First-principles data

At the r²SCAN level, Sc₂NiIr₃Si₄ (P4̄m2, tetragonal) shows a N(EF) with SOC of 0.39 per eV per atom and an atomization energy per atom with SOC of 5.98 eV/atom.